InGaZnO4 (amorphous, low density, 5.24 g/cm³), Zn atom (bonded to 3 O and 1 H; to 4 O without the defect; 2.00 Å from the defect) at an O vacancy holding one H (charge -1; as H on metal; the missing O was bonded to 2 Ga and 1 Zn; nearest metals Ga at 1.8 Å, Zn at 2.0 Å, Ga at 2.8 Å, Zn at 3.1 Å and Zn at 3.6 Å)
functional: r2SCAN meta-GGA
remark: such values missed their lab check; a learned potential made the glass; it may ionize in a larger cell; metals trap two of the electrons, and in HSE06 such forms are almost never as stable as charge +1
⁶⁷Zn C_Q: 41.6 MHz
EFG asymmetry parameter η: 0.29